When tetragonal GaInAg2Pt4 (P4/mmm) (+1% (001) biaxial strain) is calculated with r²SCAN, the out-of-plane strain normal to (001) is -1.355 %.
We ran r2SCAN+rVV10 on tetragonal O (I4/mmm) (under a pressure of 4 GPa, starting symmetry I4/mmm) and found that its D(E) averaged from about 0.2 eV below to about 0.2 eV above E_F is 0.349 states/eV per atom and its ⟨v_F⟩ is 6.093 10⁵ m/s.
When PuCoC2 (Amm2) (+2.25% biaxial strain in the (001) plane) is calculated with r²SCAN, the D(E) averaged from about 0.2 eV below to about 0.2 eV above E_F is 0.588 states/eV per atom, the ⟨v_F⟩ is 1.034 10⁵ m/s, the spin polarization near the Fermi level is 77.78 %, the largest local magnetic moment (spin contribution) is 4.631 Bohr magnetons, the elastic strain energy is 10.35 meV per atom and the mean biaxial stress (tension positive) is 5.824 GPa.
We ran SevenNet-0 (machine-learned potential) on tetragonal Au5Nb3 (P4/mmm) and found that its wavenumber of the lowest-lying optical phonon at the Brillouin zone centre (negative if imaginary) is 42.47 cm-1.